## elementary step SiCl₄* → SiCl₃* + Cl* on the Si termination of tetragonal MoSi₂(112) at 7.3 nm⁻² N precoverage, surface cell area 1.24 nm²
harmonic transition-state theory on optB88-vdW//rev-vdW-DF2 results
remark: the same calculation in rev-vdW-DF2 missed its lab check on clean surfaces' barriers; the surface itself rearranges; the layer rearranges into a lower form than its reference; the layer has a lower arrangement that the search missed; may include a further rebuilding of the surface
300 °C reverse rate constant per site at unit coverages, log10(k/s⁻¹): -2.2

## dissociation of adsorbed SiH into adsorbed H and Si on Ru(0001) with 11.8 preadsorbed F atoms per nm², surface cell area 1.02 nm²
harmonic transition-state theory on r2SCAN+rVV10//rev-vdW-DF2 results
remark: the same calculation in rev-vdW-DF2 missed its lab check on clean surfaces' barriers; only an estimate, as no saddle converged
300 °C reverse rate constant per site at unit coverages, log10(k/s⁻¹): 12.2

## MoO₂F₂* + B* → MoO₂F* + BF* step on the (110) surface of Mo
harmonic transition-state theory on rev-vdW-DF2 results
remark: this method missed its lab check on barriers; the barrier may be too low, as DFT didn't follow the whole path
300 °C reverse rate constant per site at unit coverages, log10(k/s⁻¹): 2.4

## decomposition of Si₂H₆* into SiH₃SiH₂* and H* over Si/Ti-terminated TiSi₂(131) in the C54 phase (lattice constants ordered a < b < c)
harmonic transition-state theory on rev-vdW-DF2 results
remark: this method missed its lab check on barriers; an adsorbate has partly split
300 °C reverse rate constant per site at unit coverages, log10(k/s⁻¹): 7.9

## reaction Cu(iPr-amd)* → Cu* + iPr-amd* on Al-terminated θ-CuAl2(001), iPr-amd: N,N'-diisopropylacetamidinate
harmonic transition-state theory on RPBE//rev-vdW-DF2 results
remark: the surface itself rearranges; the saddle has no imaginary mode on a rigid slab
300 °C reverse rate constant per site at unit coverages, log10(k/s⁻¹): 6.1